Simulation summary

1. non-crystalline Ga-Zn oxide of metal composition Ga:Zn = 5:1, O atom (neighbours Ga at 1.86 Å (which has 4 O), Ga at 1.92 Å (5 O), Zn at 2.09 Å (5 O), Ga at 2.20 Å (6 O)), defect-free, quenched sample 3, 1 eV broadening, energy scale calibrated to ZnO's measured peak: r2SCAN with half a core hole (remark: not checked against measurements; a learned potential made the glass) peak cross-section of the O K-edge absorption (1st of 4 peaks) 1.20 Mb, peak cross-section of the O K-edge absorption (2nd of 4 peaks) 0.96 Mb, peak cross-section of the O K-edge absorption (3rd of 4 peaks) 1.00 Mb, peak cross-section of the O K-edge absorption (4th of 4 peaks) 0.49 Mb
2. α-Al2O3 (space group R-3c), interstitial Co, charge +1, spin 1, about S6 symmetry, nucleus: O with 4 Al at 1.85 to 1.98 Å, 4.64 Å from the atom with the most spin, mean of 6 alike: r2SCAN on HSE06 geometries quadrupole coupling eQVzz/h of ¹⁷O 2.27 MHz, net spin on the atom (in its Voronoi cell) 0.001 electrons
3. Ti(NMe2)4 adsorbed on bare β-Si3N4(0001), coverage 0.67 per nm², reacted: split into TiC6H18N3 (on N and Si) and C2H6N (on Si), 1 Ti-N bond opened: r2SCAN+rVV10 (remark: not checked against measurements; the surface is metastable, as it has a lower form; other products may be lower) reactive adsorption energy from the gas (negative if exothermic) -7.00 eV
4. cluster of 2 Pd atoms on a single layer of 1T-HfS2: r2SCAN+rVV10 (remark: this method missed its lab check; reactions weren't searched for, so a lower one may exist) energy of a form that breaks surface bonds, relative to the lowest intact form -0.27 eV
5. Br-adsorbed Mo(100) (θ = 15.2 Br/nm², initially adsorbate-free surface), reaction HBr(g) → Br(surface) + 1/2 H2(g), 0.79 nm² cell: rev-vdW-DF2//r2SCAN+rVV10 (remark: r2SCAN+rVV10 missed its lab check; a rebuilt layer, which a real surface needn't reach; r2SCAN+rVV10's magnetism here may be an artefact) mean reaction energy (from zero up to this coverage) -1.33 eV
6. cubic GaSb, Pd_Ga: DD-RSH-CAM (remark: a further charge may be stable) highest stable charge 0.00 e, lowest stable charge -2 e
7. Ge–Si bond oxidation by aqueous H2O2/HCl in the Ge(OH)3-SiH3 cluster model of SiGe, 3 further explicit waters, etchant at 1 mol/L, its parts already together, multistep oxidation: ωB97M-V/C-PCM//B3LYP-D4 (remark: this method missed its lab check) Gibbs energy of the reactant complex relative to the separated reactants (25 °C) 5.0 kJ/mol, Gibbs energy of the first intermediate relative to the separated reactants (with the bond broken and nothing in its place, 25 °C) -34.6 kJ/mol, Gibbs energy of the second transition state relative to the separated reactants (Si-O forms and 2 H transfers, 25 °C) -3.4 kJ/mol, Gibbs energy of the second intermediate relative to the separated reactants (with the bond broken and nothing in its place, 25 °C) -32.1 kJ/mol, Gibbs energy of the third intermediate relative to the separated reactants (with the bond broken and nothing in its place, 25 °C) -49.1 kJ/mol, Gibbs energy of the fourth transition state relative to the separated reactants (Ge-O forms, O-O breaks and 2 H transfers, 25 °C) 25.5 kJ/mol
8. an extra O atom in amorphous Ta39Al14N47, mean over cells, no tunneling: RPBE + harmonic transition-state theory on rescaled r2SCAN geometries and vibrations (remark: not checked against measurements; a most stable site has a host atom moved to another place, and a lower one may have been missed; a lower path may have been missed; an unconverged hop may be higher; the glass itself settled at a site, which makes this unsure; for H in metallic glasses such barriers are mostly above the measured ones; a learned potential made the glass; may be off by several orders of magnitude) log10 of the diffusivity in m²/s (25 °C) -47.6, log10 of the diffusivity in m²/s (100 °C) -39.3, log10 of the diffusivity in m²/s (400 °C) -24.7